DFT results

ZnF$_3$ [R$\bar{3}$c, #167] | DFT (r2SCAN) | formation energy: -1.85 eV/atom